Simulation summary

compound, symmetry, functional, remark, energy of mixing from Zn3SnSe4 and Mg3SnSe4 in the I-42m structure [meV/atom]
Mg2ZnSnSe4, I-42m, PBEsol, doubtful: the cell and its end members may not have kept one structure, -6.362